Calculated properties

Crystal & Space group & System & Theory & Remark & Result \\
\hline
orthorhombic Hg1 Mg2 & Pnma & DFT-r2SCAN optimised structure, b_0 < a_0 < c_0 & r²SCAN+SOC + Boltzmann transport with a constant mean free path & not checked against measurements & transverse orbital magnetoresistance Δρ/ρ at Bλ = 100 T nm (averaged over three axes) 4.7 %; transverse orbital magnetoresistance Δρ/ρ at Bλ = 1000 T nm (averaged over three axes) 96 %; three-axis-averaged longitudinal orbital magnetoresistance at Bλ = 100 T·nm 2.0 %; three-axis-averaged longitudinal orbital magnetoresistance at Bλ = 1000 T·nm 28 % \\
SiMe3Cl adsorbed on Ir(111), with a quarter layer of O in fcc hollows (2×2) & - & coverage 0.98 per nm², intact & vdW-DF2 & not checked against measurements; at best metastable, as a reacted form is lower in r2SCAN+rVV10 & ΔE_ads (negative means binding) -0.56 eV \\
OH-functionalized 4H-SiC(0001) with one group on each top-layer Si atom & - & reaction O-H* + MoCl5 → O-MoCl4* + HCl, surface cell area 0.98 nm² & rev-vdW-DF2//r²SCAN+rVV10 & not checked against measurements; on the hexagonally stacked one of this polytype's two terraces & adsorbed-product state energy with respect to the isolated reactants -0.31 eV; reaction energy from the separated reactants to the separated products -0.02 eV; energy required to desorb the gaseous product 0.29 eV \\
dissociative electron attachment to gas-phase GaCl₃(C₂H₄) yielding Cl⁻ and GaCl₂(C₂H₄) & - & - & B2GP-PLYP-D3(BJ)//ωB97X-D3(BJ) & not checked against measurements & thermochemical reaction threshold ΔE(0 K) 0.62 eV \\
the gas-phase reaction CoCp(CO)2 + SiCl(OSiH3)3 → CoCl(CO)2 + Si(OSiH3)3(cyclo[CHCHCHCHCH]) & - & second reactant: a molecular model of a chloride; surface modeled: silica & ωB97M-V//ωB97X-D3(BJ) & - & triplet-path quantum tunneling correction factor (Eckart method, highest TS, T = 100 °C) 1; triplet-path quantum tunneling correction factor (Eckart method, highest TS, T = 200 °C) 1; triplet-path quantum tunneling correction factor (Eckart method, highest TS, T = 300 °C) 1; triplet-path quantum tunneling correction factor (Eckart method, highest TS, T = 400 °C) 1 \\
α-aluminum & - & v(Al)–Pd(Al), lowest-energy structure on the migration pathway & r²SCAN & a rival form or path lies close; the same calculation in PBEsol missed its lab check & minimum principal component of the elastic dipole tensor (positive = expansive) -6.0 eV; middle principal value of the elastic dipole tensor P_ij (positive = expands the crystal) -4.3 eV; maximum eigenvalue of the elastic dipole tensor P_ij (positive = expansive) -3.9 eV \\
Cl on O's site in amorphous In-Ga-Zn oxide (In:Ga:Zn = 2:3:1) & - & at an O site originally bonded to Ga at 1.86 Å, Zn at 2.05 Å, In at 2.10 Å, In at 2.30 Å & r²SCAN & a learned potential made the glass; not checked against measurements; one site in one model & incorporation energy of ½Cl₂ into the O vacancy (initial charge 0, final charge +1, Fermi energy at the CBM, negative if exothermic) -1.17 eV; incorporation energy of ½Cl₂ into the O vacancy (initial charge +2, final charge +1, Fermi energy at the CBM, negative if exothermic) -0.08 eV \\
rutile SnO2 & P42/mnm & Al on Sn's site next to F on O's site, charge 0, atom: O with 1 Al at 1.93 Å and 2 Sn at 2.06 to 2.07 Å, 1.9 Å from the defect & HSE06 ΔSCF on r²SCAN geometries & such values missed their lab check & O 1s binding energy shift with respect to the pristine bulk -0.35 eV \\
[Cu(NH₂OH)₂(H₂O)₄]2+ in water & - & octahedral, doublet, ligand bound by 1 O on N and 1 amine N, protonated at O on N and amine N; ligand, in any protonation state: hydroxylamine & B3LYP-D4/C-PCM with 12 explicit outer waters & - & mean bond length from Cu to the ligand's O on N 2.003 Å; average distance from copper to the coordinated amino nitrogen 2.049 Å; average Cu–OH₂ bond length 2.252 Å; H-bond count with outer waters (solute as donor) 11; count of accepted hydrogen bonds from outer-sphere water 4 \\
Si(111), with one H on each top Si atom & - & etch step (*Si)3SiCl + HCl(g) → (*Si)2SiCl2 + *SiH (HCl breaking the Si-Si back bond), 1.15 nm² cell & transition-state theory on HSE06-D3(BJ)//r²SCAN+rVV10 & r2SCAN+rVV10 missed its lab check on barriers; a higher saddle may lie on the way; a lower path may exist; other bonds change too & base-10 logarithm of the forward rate per unoccupied site in s⁻¹, from the gas at 1 Torr, 25 °C -29.2; base-10 logarithm of the forward rate per unoccupied site in s⁻¹, from the gas at 1 Torr, 250 °C -15.4; base-10 logarithm of the forward rate per unoccupied site in s⁻¹, from the gas at 1 Torr, 600 °C -7.9; log10 k_ads→TS (s⁻¹) at 25 °C, adsorbed state as reactant -23.3; log10 k_ads→TS (s⁻¹) at 250 °C, adsorbed state as reactant -8.3 \\
aluminum nitride & P6₃mc & ordered alloy with P substituting for 1 of 8 N atoms, B4 parent lattice, cell formula Al₈N₇P, cell symmetry P3m1, total charge 0, tensile axis [0001], uniaxial stress conditions & r²SCAN & - & transverse strain ε_[21̄1̄0] under an applied tensile strain of 11.9% -1.5 %; transverse strain ε_[21̄1̄0] under an applied tensile strain of 12.5% -1.5 % \\
Hf(NH₂)Cl(ads) → Hf(NH)Cl(ads) + H(ads) on HfN(100) with mixed Hf/N termination & - & - & harmonic transition-state theory on rev-vdW-DF2 & this method missed its lab check on barriers; the program warned about an electronic state; the barrier may be too low, as DFT didn't follow the whole path & decadic logarithm of the forward rate coefficient in s⁻¹ at 200 °C 5.8; decadic logarithm of the forward rate coefficient in s⁻¹ at 300 °C 7.1; decadic logarithm of the forward rate coefficient in s⁻¹ at 400 °C 8.0; log10(k_rev/s⁻¹) at 300 °C, per site at unit coverages 3.0 \\